First-principles data

Formula, Case, Theory, Remark, Result
"In-doped layered hexagonal GaN (16.7% of cation sites, layers held flat)", "no applied stress, one SQS realization with cell contents Ga40In8N48", HSE06 on r2SCAN+rVV10 geometries, this method missed its lab check, theoretical Eg (counting any defect levels) 2.3 eV
amorphous HfO2 surface bearing 6.7 OH groups per nm², "reaction [C4H9S]* + Hf(OtBu)4 → OtBu* + [C4H9S]Hf(OtBu)3 (Hf(OtBu)4 = tetrakis(tert-butoxo)hafnium) at a full inhibitor layer of butanethiol (bound by BuSH + OH* → C4H9S* + H2O; 3.3 per nm²), less one molecule per cell,, 1.19 nm² supercell, gas pressure 10 Pa", transition-state theory on ωB97M-V//r2SCAN+rVV10, not checked against measurements; crowded by its periodic images; in the adsorbed product the ligand only bridges to the surface; no saddle was found; one patch of a glass that a learned potential made; the products lie above the transition state; with estimated vibrations, "log10 of the net rate per site in s⁻¹ at 150 °C, ignoring competing reactions -13.9; log10 of the net rate per site in s⁻¹ at 250 °C, ignoring competing reactions -11.0; log10 of the net rate per site in s⁻¹ at 350 °C, ignoring competing reactions -9.0"